Task: estimate the DFT (PBEsol) result for SrTiO3 (space group R-3c, No. 167).
Answer: computed widest gap near the Fermi level 1.992 eV and computed gap between filled and empty levels 1.992 eV
Experimentally, SrTiO3 (cubic perovskite, Pm-3m) has a band gap of 3.25 eV.

Q: What does r2SCAN meta-GGA give for Cd8S5Te3 (space group Cm, No. 8)?
A: The lattice constant a is 28.45 Å, the lattice constant b is 4.336 Å and the lattice constant c is 7.498 Å.

Q: What does optB86b-vdW give for a two-dimensional (2D) nanosheet of NbW2S3Te3 (space group Cm, No. 8) (3 layers)?
A: The density of states within about 0.2 eV of the Fermi level is 0.422 states/eV per atom.

Q: What does r2SCAN meta-GGA give for the SrGeN2(110) surface (space group I-42d, No. 122) (4.0 Å film)?
A: The electron affinity is 2.07 eV.

Q: What does r2SCAN meta-GGA give for CaPd2Sn (space group Pmmn, No. 59)?
A: The lattice constant a is 4.602 Å, the lattice constant b is 6.921 Å and the lattice constant c is 5.359 Å.

Q: What does DD-r2SCANH give for CaY2O4 (space group Fd-3m, No. 227)?
A: The computed band gap is 6.97 eV.

Q: What does r2SCAN meta-GGA give for a (010)-oriented film of Y3Au2Zn3 (about 10 Å thick (on the ordered crystal's own axes), with Gd for the outermost Y)?
A: The density of states within about 0.2 eV of the Fermi level is 0.706 states/eV per atom, the spin polarisation near the Fermi level is 5.63 % and the largest spin moment on one atom is 6.963 μB.

Q: What does PET-OMAD-S+D3(BJ) (machine-learned potential) give for Hf4TiSSe9 (space group Cm, No. 8)?
A: The volume is 21.6 Å³/atom.